First-principles data

At the one-shot HSE06 on r2SCAN+rVV10 orbitals and geometries level, a free-standing (111) film of 5 cation layers cut from polar orthorhombic (Pca21) HfO2 (polar axis c, 1×2 cell, with 1 × (OH⁻ added on the positive face and H⁺ added on the negative face) per 90 Å² cell) (remark: not checked against measurements; sensitive to the arrangement of H; the k-mesh can miss a band edge) shows an ionisation energy of the positively polarised face of 6.55 eV, an ionization energy (IE) at the face with negative polarization charge of 7.46 eV, an EA of the positively polarized surface of 1.55 eV, an electron affinity of the negative polar surface of 2.47 eV and a calculated VBM–CBM gap (counting any surface states) of 4.99 eV.
At the PBEsol (partly with r2SCAN force constants) + T-matrix and Boltzmann transport level, a Ga_Be center in bromellite (BeO) (defect charge +1, conc. 1E20 cm-3, w/o free-carrier scattering, directional avg.) (remark: the same calculation in r2SCAN missed its lab check on dopants that give free carriers; the defect's scattering is probably a little low) shows a κ_lat at room temperature with boundary scattering (L = 20 nm) of 45.5 W/mK, a κ_lat at room temperature with boundary scattering (L = 100 nm) of 98.2 W/mK and a κ_lat at room temperature with boundary scattering (L = 1000 nm) of 147 W/mK.
At the transition-state theory on rev-vdW-DF2//r2SCAN+rVV10 level, the reaction O-H* + MoO2Cl2 → O-MoO2Cl* + HCl at a full inhibitor layer of butyl(dimethylamino)dimethylsilane (bound by SiMe2(nBu)(NMe2) + H* → SiC6H15* + C2H7N; 2.1 per nm²), less one molecule per cell, on amorphous SiO2 with 4.1 OH/nm² (1.45 nm² periodic slab, gas held at 10 Pa) (remark: not checked against measurements; one patch of a glass that a learned potential made; the slab has a lower form; with estimated vibrations) shows a lg(r_net / s⁻¹) per site, competing pathways excluded, T = 250 °C of -2.3, a lg(r_net / s⁻¹) per site, competing pathways excluded, T = 400 °C of -2.0 and a lg(r_net / s⁻¹) per site, competing pathways excluded, T = 550 °C of -1.7.
According to r2SCAN-D4/SMD//B3LYP-D4, the aqueous cleavage of the Ge-O bond of GeCl3-OGeH3 (a cluster model of GeO2) by HCl (3 further explicit waters, etchant at 1 mol/L, its parts already together, associative path) (remark: this method missed its lab check) has a Gibbs free energy of the reactant complex relative to the separated reactants at 25 °C of 29.0 kJ/mol, a Gibbs free energy of the first transition state (Ge-Cl bond formation) relative to the separated reactants at 25 °C of 46.1 kJ/mol, a free-energy difference at 25 °C (first intermediate, an adduct, minus separated reactants) of 37.3 kJ/mol, a ΔG‡(TS2, H transfer) measured from the separated reactants at 25 °C of 40.4 kJ/mol, a ΔG of the second intermediate vs. separated reactants (adduct, 25 °C) of 46.6 kJ/mol and a Gibbs free energy change from the isolated reactants to transition state 3 (germanium–oxygen bond scission) at 25 °C of 62.8 kJ/mol.
According to r2SCAN+rVV10//rev-vdW-DF2, the surface reaction SiH3N(C(CH3)(NCH3))(CH3)(ads) → SiH2N(C(CH3)(NCH3))(CH3)(ads) + H(ads) on δ-Ni2Si(100) (Ni termination, b < a < c setting) (remark: not checked against measurements) has a reaction energy with each species adsorbed separately of -0.46 eV.
According to rev-vdW-DF2, the dissociation of adsorbed SiH into adsorbed H and adsorbed Si on the Si-terminated Mo5Si3(110) surface (remark: this method missed its lab check) has a transition-state energy relative to the adsorbed reactant of 0.35 eV.
According to ωB97M-V/SMD//B3LYP-D4, the aqueous oxidation of the Si-H bond of Si(SiH3)3-H (a cluster model of silicon) by H2O2 with NH3 (3 further explicit waters, etchant at 1 mol/L, its parts already together, multistep oxidation) (remark: this method missed its lab check; probably too high, as this functional overestimates saddles with a long O-O bond) has a free energy of the second transition state (formation of the H-O bond with cleavage of the Si-H and O-O bonds) with respect to the isolated reactants at 25 °C of 128.3 kJ/mol.
According to HSE06-D3(BJ)//r2SCAN+rVV10, the ligand transfer F* + BCl3 → Cl* + BFCl2, which hands Cl to a top Ga atom (originally bonded to 3 F and 2 O; already with 1 Cl in place of as many F) on fluorine-passivated β-Ga2O3(010) with 11.6 fluorine atoms per nm² (in-plane supercell area: 1.37 nm2) (remark: not checked against measurements; the surface is metastable, as it has a lower form) has an initial-state adsorption energy E_ads (negative values indicate binding) of -1.25 eV.
At the optB88-vdW//rev-vdW-DF2 level, the step in which adsorbed Co(CH2CHCH2)(CO)3 and adsorbed H react to give adsorbed Co(CO)3 and adsorbed CH3CHCH2 on Co/Si-terminated CoSi(100) (remark: this method puts whole depositions too far uphill) shows a reaction energy with each species adsorbed separately of -1.80 eV.
At the HSE06-D3(BJ)//r2SCAN+rVV10 level, the reaction H* + H* → H2(g) (recombinative desorption) at the two atoms of one dimer (Ga-H and As-H) on otherwise clean GaAs(001)-c(4×4)α (middle dimer in its block, cell area 1.28 nm²) (remark: r2SCAN+rVV10 missed its lab check on barriers; the surface rearranged as it relaxed) shows a reaction barrier of 1.38 eV and a reverse barrier from the adsorbed products of 1.35 eV.
At the r2SCAN+rVV10 level, the reaction Si-N + NH3 → Si-NH2 + H-N of one molecule with one Si-N bond in Si52N56H16 model of Si-rich a-SiN:H with 13% hydrogen content (attack at the Si of one SiN4 unit, 1.75 Å bond taken as typical, leaving N shared by 3 Si at 118° and 127° to this bond) (remark: the glass is a bond-switching model; the attacked bond doesn't fully break; a higher saddle may lie on the way) shows a zero-point correction to ETS, with the free gas and the empty glass as reference of -0.01 eV.
At the hybrid DFT (HSE06) level, interstitial O in amorphous InGaZnO4 (at a site where it rests at charge 0 as a peroxide ion, with O bonded to Zn at 1.97 Å, Zn at 2.02 Å, In at 2.52 Å, and O bonded to Ga at 1.92 Å, In at 2.23 Å, Fermi level at the conduction band minimum, against ½O2) (remark: a learned potential made the glass; not checked against measurements, and a related check on crystals missed; one site in one model) shows a formation energy of the defect in the 0 charge state of 0.94 eV and a formation energy of the defect in the -2 charge state of -0.67 eV.
At the RPBE//r2SCAN+rVV10 level, the ligand transfer F* + Al(C2H5)3 → C2H5* + AlF(C2H5)2, which hands C2H5 to a top Zn atom (originally bonded to 4 F and 1 O) on F-terminated wurtzite ZnO(10-10) with 11.9 F/nm² (in-plane supercell area: 1.34 nm2) (remark: r2SCAN+rVV10 missed its lab check on barriers; a higher saddle may lie on the way; a lower path may exist; the surface is metastable, as it has a lower form) shows a transition-state energy relative to the separated reactants of 0.17 eV.
At the DFT (r2SCAN) level, As-doped 3C-SiC (F-43m) with 3.7% of the C sites substituted (1.8×10²¹ cm⁻³) (periodic dopants in the neutral charge state, lattice vectors of the r2SCAN-relaxed undoped host, spin-orbit effects omitted) (remark: the same calculation in HSE06 missed its lab check) shows a calculated band-gap change ΔEg for jellium electron doping of the pure host to the same carrier concentration of -0.016 eV, an optical effective mass of the undoped host with the same number of electrons added in a jellium background of 0.380 m_e and a Drude plasma frequency of the pristine host with the same electron concentration and a uniform compensating background of 2.55 eV.
According to ωB97M(2)//PBE0-D3(BJ), the gas-phase reaction MoF4 + NH3 → MoF3(NH2) + HF (remark: not checked against measurements; the saddle lies below the separated products; the barrier from the reactants' complex may be much higher) has a ΔH‡ (298 K), one step, relative to separated reactants of 21.9 kJ/mol.
According to r2SCAN-D4//ωB97X-D3(BJ), the gas-phase ion-pair formation e⁻ + GeH(OH)2 → GeH(OH)⁺ + OH⁻ + e⁻ (remark: not checked against measurements) has a thermodynamic energy threshold E_thr at 0 K of 10.15 eV.